DFT results

reaction chain-C6* → CCCCC* + C* on Ni-terminated δ-Ni2Si(100) (axes b < a < c), chain-C6: a chain of bare carbon atoms; harmonic transition-state theory on r²SCAN+rVV10//rev-vdW-DF2 (remark: the same calculation in rev-vdW-DF2 missed its lab check on barriers; the barrier may be too low, as DFT didn't follow the whole path); log10 of the forward rate constant in s⁻¹ at 200 °C: -3.6; log10 of the forward rate constant in s⁻¹ at 300 °C: -0.8; log10 of the forward rate constant in s⁻¹ at 400 °C: 1.2; log10 of the reverse rate coefficient in s⁻¹ per surface site at 300 °C, for unit coverages of the reacting species: 6.3
the gas-phase reaction Rh(hfac)(chd) → Rh(hfac) + chd, chd: 1,3-cyclohexadiene, hfac: hexafluoroacetylacetonato; PBE0-D3(BJ); shortest Rh-C bond length to the leaving ligand in the reactant: 2.067 Å; maximum Rh-C distance to the leaving ligand in the reactant: 2.114 Å; summed Wiberg-Mayer bond order to the departing ligand: 1.99; net Bader charge on the leaving group in the reactant: 0.04 e; vertical bond dissociation energy, electronic energy only: 458 kJ mol⁻¹
step Al(CH3)3Cl* + Cu* → Al(CH3)2Cl* + Cu(CH3)* on the Al-terminated (001) facet of the θ phase of CuAl2; harmonic transition-state theory on r²SCAN+rVV10//rev-vdW-DF2 (remark: the same calculation in rev-vdW-DF2 missed its lab check on barriers; the saddle is only one stage's, and another may be higher; DFT didn't follow the whole path); log10 of the reverse rate coefficient in s⁻¹ per surface site at 300 °C, for unit coverages of the reacting species: 5.9
SiMe3(OH) adsorbed on bare TiN(100), coverage 0.86 per nm², intact; rev-vdW-DF2; shortest bond from adsorbate O to surface Ti: 2.24 Å
amorphous InGaZnO4 (cooled at 3 K/ps), O atom (bonded to 2 Ga and 1 Zn; 2.99 Å from the defect) at interstitial H (charge -1; as a hydroxyl; nearest metals Ga at 2.4 Å, Zn at 2.5 Å, Ga at 2.5 Å, Zn at 2.7 Å and Zn at 2.8 Å); HSE06 on r²SCAN geometries (remark: such values missed their lab check; a learned potential made the glass; it may ionize in a larger cell; metals trap two of the electrons, and in HSE06 such forms are almost never as stable as charge +1; includes a lasting rearrangement of the glass); ¹⁷O quadrupolar coupling constant C_Q: 5.59 MHz
interstitial nitrogen just below the ruthenium (0001) surface, the most weakly bound atom of an adsorbed layer of 5.2 N atoms/nm² (3 per cell), with the others left on the surface, most stable site 2.15 to 4.3 Å deep; rev-vdW-DF2; vertical offset of N above the highest atoms of the clean substrate: -3.04 Å; nearest-neighbor N–Ru distance: 1.99 Å; shortest distance from this nitrogen atom to another nitrogen atom of the layer: 4.47 Å; partial charge on N from Bader analysis: -1.03 e
amorphous Al2O3 with 7.2 OH per 100 Å² of surface, reaction OH* + PhSH → SPh* + H2O (PhSH = benzenethiol), 1.11 nm² cell; HSE06-D3(BJ)//r²SCAN+rVV10 (remark: r2SCAN+rVV10 missed its lab check on barriers; a lower path may exist; one patch of a glass that a learned potential made; the slab has a lower form); energy barrier with respect to the adsorbed state: 0.80 eV; TS energy relative to separated reactants: -0.41 eV
WF5(NH2) → WF5 + NH2 (gas phase); PBE0-D3(BJ)//ωB97X-D3(BJ) (remark: not checked against measurements); BDE at 0 K: 3.32 eV
a free-standing (010) film of 9 cation layers cut from β (C2/m) Ga2O3, indexed on a 12.2 × 3.0 × 5.8 Å cell, bare; r²SCAN on r²SCAN+rVV10 geometries (remark: not checked against measurements); surface energy γ (mean of both faces): 1.63 J/m2; energy relative to the bulk β (C2/m) phase: 391.5 meV per cation; abs. face-to-face vacuum-level offset: 0.00 eV
sinoite (Si2N2O), O_N, charge +1, atom: Si with 2 O at 1.60 to 1.80 Å and 2 N at 1.69 Å, 1.8 Å from the defect; DFT-r2SCAN; net Bader charge on Si in the ground state: 3.14 e; Δq_Bader(Si) relative to the pristine bulk: 0.01 e
adsorbed SiF3N(CH3)2 on the Mo–Si-terminated t-MoSi2(110) surface (t = tetragonal); detailed balance with unit sticking on rev-vdW-DF2 (remark: this method missed its lab check on binding energies); log10 of the thermal desorption rate constant k_des in s⁻¹ at 200 °C: 11.2; log10 of the thermal desorption rate constant k_des in s⁻¹ at 300 °C: 12.3; log10 of the thermal desorption rate constant k_des in s⁻¹ at 400 °C: 13.1
free pair of neutral carbon and osmium atoms, lowest electronic state found, the interaction energy over the bare nuclei's repulsion; scalar-relativistic r²SCAN (remark: not checked against measurements; lacks spin-orbit coupling, which matters here); ratio of the interatomic potential to the unscreened nuclear Coulomb repulsion at 1.4 Å: -0.000861; ratio of the interatomic potential to the unscreened nuclear Coulomb repulsion at 1.5 Å: -0.00136